First-principles data

[r2SCAN] Au1 N1 Pd1 Sr2 (P4/mmm): DOS(E_F) = 0.41 per eV per atom
[r2SCAN] In2 Mg3 Zn1 (Ibam): DOS(E_F) = 0.33 per eV per atom